Simulation summary

Within ωB97M-V/SMD//B3LYP-D4 with 12 explicit outer waters and a learned potential's vibrations, the aqueous conversion of [Bi(C2H5O7P2)(OH)(H2O)4]⁻ (capped trigonal prismatic, singlet, ligand bound by 2 phosphoryl O, protonated at alcohol O and phosphoryl O) to [Bi(C2H4O7P2)(H2O)2]⁻ (square pyramidal, singlet, ligand bound by 1 alcohol O and 2 phosphoryl O, protonated at phosphoryl O) (balanced by liquid water; ligand, in any protonation state: 1-hydroxyethane-1,1-diphosphonate) (remark: not checked against measurements; unsure by about 10 kJ/mol) is found to have a standard Gibbs free energy change at 25 °C of 19.0 kJ/mol.